DFT results

clean (-111) face of ZrO2 in the monoclinic phase, surface Zr atom (bonded to 6 O, and to N of the adsorbate; 1.2 Å below the adsorbate-free surface's top heavy atom) beside reacted trisilylamine (split into SiH3 (on O) and H6NSi2 (on Zr)), coverage 0.75 per nm²; r²SCAN+rVV10 (remark: other products may be lower); Zr-O bond length (min): 2.07 angstrom; longest Zr-O bond distance: 2.33 angstrom; zirconium–nitrogen bond distance to the adsorbate: 2.18 angstrom